Calculated properties

amorphous Ge36Sb14S50 by r²SCAN with HSE06's shift (remark: a learned potential made the glass; this method failed a lab check: Tauc gap, between like materials) => calculated optical band gap Eg from the Tauc plot 0.919 eV
amorphous Co0.62Mo0.15B0.23 by r²SCAN (remark: a learned potential made the glass) => density 8.624 g/cc, average coordination number 12.1, mean bond length 2.446 Å, per-atom formation energy 0.0349 eV per atom
amorphous Sb0.05P0.15Te0.45S0.35 by r²SCAN with HSE06's shift (remark: a learned potential made the glass) => n (λ = 1550 nm) 3.883
amorphous Ag0.05Te0.4Se0.55 by r²SCAN with HSE06's shift (remark: a learned potential made the glass; this method failed a lab check: Tauc gap, between like materials) => calculated optical band gap Eg from the Tauc plot 0.696 eV